DFT results

V_O in a-In-Ga-Zn-O (In:Ga:Zn = 1:3:2), structure 5, 168 atoms per cell / HSE06 + transition-state theory with r2SCAN prefactors (remark: a learned potential made the glass; not checked against measurements) / log₁₀(D / cm² s⁻¹) at 100 °C for EF = E_CBM, including trapping at q = 0 -27.1 / log₁₀(D / cm² s⁻¹) at 200 °C for EF = E_CBM, including trapping at q = 0 -21.4 / log₁₀(D / cm² s⁻¹) at 300 °C for EF = E_CBM, including trapping at q = 0 -17.7 / log₁₀(D / cm² s⁻¹) at 400 °C for EF = E_CBM, including trapping at q = 0 -15.1